Computed values

compound	space group	method	result
Rb₂PbHfSe₄	P2/m	PET-OMat-S (machine-learned potential)	Hill-averaged shear modulus G_H 19.94 GPa; VRH Young's modulus 49.81 GPa; Hill-averaged Poisson ratio 0.249; v_L (polycrystal) 3.204 km s⁻¹; speed of sound (shear waves, polycrystal) 1.853 km s⁻¹; elastic-constant Debye temperature T_D 194.6 K
Cr3Sn	Pm-3n	PET-OMat-S (machine-learned potential)	Hill-averaged shear modulus G_H 81.00 GPa; VRH Young's modulus 215.3 GPa; elastic modulus C11 341.2 GPa; elastic modulus C12 144.9 GPa; elastic modulus C44 71.23 GPa; Hill-averaged Poisson ratio 0.329
VFeCoRh	Pmmm	PET-OMat-S (machine-learned potential)	Hill-averaged shear modulus G_H 96.51 GPa; VRH Young's modulus 240.3 GPa; Hill-averaged Poisson ratio 0.245; v_L (polycrystal) 5.613 km s⁻¹; speed of sound (shear waves, polycrystal) 3.261 km s⁻¹; elastic-constant Debye temperature T_D 466.9 K
Ca₂BiI	P4/mmm	PET-OMat-S (machine-learned potential)	Hill-averaged shear modulus G_H 16.37 GPa; VRH Young's modulus 41.10 GPa; elastic modulus C11 42.88 GPa; elastic modulus C12 21.90 GPa; elastic modulus C13 11.55 GPa; elastic modulus C33 79.76 GPa
W₄CoGaS₈	F4̄3m	MACE-MPA-0 (machine-learned potential)	Hill-averaged shear modulus G_H 60.07 GPa; VRH Young's modulus 159.9 GPa; elastic modulus C11 234.5 GPa; elastic modulus C12 119.7 GPa; elastic modulus C44 61.92 GPa; Hill-averaged Poisson ratio 0.331
Sc₄InC₂Pb	P6̄m2	PET-OMAD-S (machine-learned potential)	Hill-averaged shear modulus G_H 46.97 GPa; VRH Young's modulus 117.5 GPa; elastic modulus C11 160.5 GPa; elastic modulus C12 52.43 GPa; elastic modulus C13 32.81 GPa; elastic modulus C33 151.2 GPa
SbP₃Se₆	P2₁/m	PET-OMat-S+D3(BJ) (machine-learned potential)	Hill-averaged shear modulus G_H 10.70 GPa; VRH Young's modulus 28.39 GPa; Hill-averaged Poisson ratio 0.327
CuSnSb	F4̄3m	vdW-DF-cx	Hill-averaged shear modulus G_H 11.76 GPa; VRH Young's modulus 33.31 GPa; elastic modulus C11 113.1 GPa; elastic modulus C12 43.26 GPa; elastic modulus C44 4.47 GPa; Hill-averaged Poisson ratio 0.417
Ta₂Cr₃Fe	R3̄m	MACE-MPA-0 (machine-learned potential)	Hill-averaged shear modulus G_H 76.46 GPa; VRH Young's modulus 204.9 GPa; elastic modulus C11 306.5 GPa; elastic modulus C12 161.0 GPa; elastic modulus C13 159.6 GPa; elastic modulus C33 345.7 GPa
CdInSbTe	R3m	SevenNet-0+D3(BJ) (machine-learned potential)	Hill-averaged shear modulus G_H 8.66 GPa; VRH Young's modulus 24.23 GPa; elastic modulus C11 52.80 GPa; elastic modulus C12 33.54 GPa; elastic modulus C13 33.13 GPa; elastic modulus C33 57.33 GPa
Sc₅RhCu₄	P4/mmm	PET-OMAD-S (machine-learned potential)	Hill-averaged shear modulus G_H 42.15 GPa; VRH Young's modulus 110.7 GPa; elastic modulus C11 135.1 GPa; elastic modulus C12 82.91 GPa; elastic modulus C13 78.18 GPa; elastic modulus C33 137.2 GPa
Cd₅ZnS₅Te	P3m1	r2SCAN meta-GGA	Hill-averaged shear modulus G_H 16.96 GPa; VRH Young's modulus 46.34 GPa; elastic modulus C11 79.67 GPa; elastic modulus C12 46.55 GPa; elastic modulus C13 42.07 GPa